Computed values

r²SCAN gives a (001) slab of lisiguangite (BiPtCuS₃) (slab thickness = 18.7 Å) a surface energy of 0.3 J/m².
SevenNet-l3i5 (machine-learned potential) predicts that a (010) slab of barium magnesium arsenide Ba₃Mg₂As₄ (space group C2/m, no. 12) (slab thickness = 6.8 Å) has a surface energy of 0.6 J/m².